DFT results

ZnTe (F-43m) at a substitutional Na doping level of 5.6×10²⁰ cm⁻³ (Zn-site dopant fraction x = 3.12%), periodic array of neutral dopants, at the undoped r2SCAN+rVV10 lattice, no spin-orbit coupling
functional: r2SCAN
remark: not checked against measurements
shift of the valence band edge on doping (aligned at the host's cores): 0.068 eV
spectral weight kept by the valence band edge: 95 %
share of the valence band edge on Na: 0.1 %
shift of the conduction band edge on doping (aligned at the host's cores): 0.060 eV
spectral weight kept by the conduction band edge: 92 %
share of the conduction band edge on Na: 0.0 %

AlP (F-43m) at 6.25% Zn occupancy of the Al site (1.5×10²¹ Zn atoms per cm³), periodic array of neutral dopants, at the undoped r2SCAN lattice, no spin-orbit coupling
functional: TASK on r2SCAN geometries
remark: not checked against measurements
shift of the valence band edge on doping (aligned at the host's cores): 0.209 eV
spectral weight kept by the valence band edge: 88 %
share of the valence band edge on Zn: 5.5 %
shift of the conduction band edge on doping (aligned at the host's cores): 0.143 eV
spectral weight kept by the conduction band edge: 98 %
share of the conduction band edge on Zn: 2.7 %

GaAs (F-43m) at a substitutional Hg doping level of 3.4×10²⁰ cm⁻³ (Ga-site dopant fraction x = 1.56%), periodic array of neutral dopants, at the undoped r2SCAN lattice, no spin-orbit coupling
functional: TASK on r2SCAN geometries
remark: not checked against measurements
shift of the valence band edge on doping (aligned at the host's cores): 0.117 eV
spectral weight kept by the valence band edge: 84 %
share of the valence band edge on Hg: 4.5 %
shift of the conduction band edge on doping (aligned at the host's cores): 0.019 eV
spectral weight kept by the conduction band edge: 98 %
share of the conduction band edge on Hg: 0.2 %

InAs (F-43m) at 6.25% Sn occupancy of the As site (1.1×10²¹ Sn atoms per cm³), periodic array of neutral dopants, at the undoped r2SCAN+rVV10 lattice, no spin-orbit coupling
functional: TASK on r2SCAN geometries
remark: not checked against measurements
shift of the valence band edge on doping (aligned at the host's cores): 0.337 eV
spectral weight kept by the valence band edge: 79 %
share of the valence band edge on Sn: 16 %
shift of the conduction band edge on doping (aligned at the host's cores): 0.197 eV
spectral weight kept by the conduction band edge: 95 %
share of the conduction band edge on Sn: 2.5 %

BP (F-43m) at 6.25% Te occupancy of the P site (2.7×10²¹ Te atoms per cm³), periodic array of neutral dopants, at the undoped r2SCAN lattice, no spin-orbit coupling
functional: r2SCAN
remark: not checked against measurements
shift of the valence band edge on doping (aligned at the host's cores): -0.090 eV
spectral weight kept by the valence band edge: 98 %
share of the valence band edge on Te: 4.9 %
shift of the conduction band edge on doping (aligned at the host's cores): -0.175 eV
spectral weight kept by the conduction band edge: 99 %
share of the conduction band edge on Te: 8.5 %

substitutional Si_(1−x)Ti_x (Fd-3m, x = 3.12%, [Ti] = 1.5×10²¹ cm⁻³), periodic array of neutral dopants, at the undoped r2SCAN lattice, no spin-orbit coupling
functional: TASK on r2SCAN geometries
remark: not checked against measurements
shift of the valence band edge on doping (aligned at the host's cores): -0.214 eV
spectral weight kept by the valence band edge: 83 %
share of the valence band edge on Ti: 23 %
shift of the conduction band edge on doping (aligned at the host's cores): -0.198 eV
spectral weight kept by the conduction band edge: 52 %
share of the conduction band edge on Ti: 57 %

GaSb (F-43m) at a substitutional C doping level of 5.5×10²⁰ cm⁻³ (Ga-site dopant fraction x = 3.12%), periodic array of neutral dopants, at the undoped r2SCAN+rVV10 lattice, no spin-orbit coupling
functional: LAK on r2SCAN geometries
remark: not checked against measurements
shift of the valence band edge on doping (aligned at the host's cores): -0.035 eV
spectral weight kept by the valence band edge: 96 %
share of the valence band edge on C: 0.6 %
spin splitting of the valence band edge (minority minus majority): 0.004 eV

GaN (P63mc) with Hf on 6.25% of the Ga sites (2.7×10²¹ cm⁻³), periodic array of neutral dopants, at the undoped r2SCAN lattice, no spin-orbit coupling
functional: TASK on r2SCAN geometries
remark: not checked against measurements
shift of the valence band edge on doping (aligned at the host's cores): -0.126 eV
spectral weight kept by the valence band edge: 82 %
share of the valence band edge on Hf: 0.5 %
shift of the conduction band edge on doping (aligned at the host's cores): -0.119 eV
spectral weight kept by the conduction band edge: 97 %
share of the conduction band edge on Hf: 1.1 %

BP (F-43m) with Si on 3.12% of the P sites (1.3×10²¹ cm⁻³), periodic array of neutral dopants, at the undoped r2SCAN lattice, no spin-orbit coupling
functional: r2SCAN
remark: not checked against measurements
shift of the valence band edge on doping (aligned at the host's cores): 0.162 eV
spectral weight kept by the valence band edge: 95 %
share of the valence band edge on Si: 3.4 %
shift of the conduction band edge on doping (aligned at the host's cores): 0.073 eV
spectral weight kept by the conduction band edge: 99 %
share of the conduction band edge on Si: 0.9 %

Si3Ge (P-4m2) doped with tellurium to 3.8×10²⁰ cm⁻³ (1.04% of the silicon sites), ordered alloy, periodic array of neutral dopants, site beside 2 Si and 2 Ge, at the undoped r2SCAN lattice, site symmetry mm2, no spin-orbit coupling
functional: TASK on r2SCAN geometries
remark: not checked against measurements; another form is close in energy, and other methods may prefer it
shift of the valence band edge on doping (aligned at the host's cores): -0.047 eV
spectral weight kept by the valence band edge: 98 %
share of the valence band edge on Te: 1.1 %
shift of the conduction band edge on doping (aligned at the host's cores): -0.079 eV
spectral weight kept by the conduction band edge: 98 %
share of the conduction band edge on Te: 2.8 %

GaAs (F-43m) at a substitutional P doping level of 3.4×10²⁰ cm⁻³ (As-site dopant fraction x = 1.56%), periodic array of neutral dopants, at the undoped r2SCAN lattice, no spin-orbit coupling
functional: LAK on r2SCAN geometries
remark: not checked against measurements
shift of the valence band edge on doping (aligned at the host's cores): -0.007 eV
spectral weight kept by the valence band edge: 100 %
share of the valence band edge on P: 0.9 %
shift of the conduction band edge on doping (aligned at the host's cores): -0.002 eV
spectral weight kept by the conduction band edge: 100 %
share of the conduction band edge on P: 0.9 %

GaAlAs2 (P-4m2) doped with sulfur to 6.8×10²⁰ cm⁻³ (3.12% of the arsenic sites), ordered alloy, periodic array of neutral dopants, at the undoped r2SCAN lattice, no spin-orbit coupling
functional: HSE06 on r2SCAN geometries
remark: not checked against measurements
shift of the valence band edge on doping (aligned at the host's cores): -0.073 eV
spectral weight kept by the valence band edge: 97 %
share of the valence band edge on S: 1.1 %
shift of the conduction band edge on doping (aligned at the host's cores): -0.097 eV
spectral weight kept by the conduction band edge: 95 %
share of the conduction band edge on S: 2.0 %